Calculated properties

Formula  Symmetry  System  Functional  Result  experimental value
BiVO$_{4}$ (bismuth vanadium oxide)  Pbcn  -  HSE06  calculated band gap 3.73 eV  -
Ba4Cu3O6(O2)  Cmcm  (010) surface  r²SCAN  ionization energy 3.97 eV  -
vacancy-ordered double perovskite Cl$_{6}$Cs$_{2}$Te  -  -  r²SCAN  bulk modulus 12 GPa  -
Ta$_{3}$Se$_{7}$ (tantalum selenide)  Pmmn  -  r2SCAN+rVV10  volume 22.3 Å³/atom  -
Ba$_{2}$SeTe  R$\bar{3}$m  -  r2SCAN+rVV10  shear modulus 21 GPa; Young's modulus 52 GPa  -
type-I clathrate Ge  Pm-3n  (211) surface  r²SCAN  surface energy 0.93 J/m2  Ge (Fd-3m): surface energy = 1.06 J/m² ({111} implied)
Be$_{4}$Se$_{3}$Te  I$\bar{4}$2m  -  HSE06  calculated least direct gap 3.11 eV  -
BaF$_{2}$HLaO  R$\bar{3}$m  potassium substituting for barium  r2SCAN+rVV10, against HSE06's band edges  defect's deepest level, from the nearer band edge 1.49 eV; defect's donor level, below the conduction-band bottom 3.43 eV; defect's acceptor level, above the valence-band top 1.49 eV  -
ZnScInSnO6  R3  (01-15) surface  r²SCAN  surface energy 1.51 J/m2  -
Tl4Sr8GaNb10ReO40  P4/m  -  r²SCAN  energy of formation -2.79 eV/atom  -
Cs2GeCl4  Fmm2  -  HSE06  calculated least direct gap 2.79 eV; calculated band gap with spin-orbit coupling 2.74 eV  -
BNNa$_{2}$  Imm2  -  r²SCAN  density 1.61 g/cm³; cohesive energy 3.63 eV/atom  -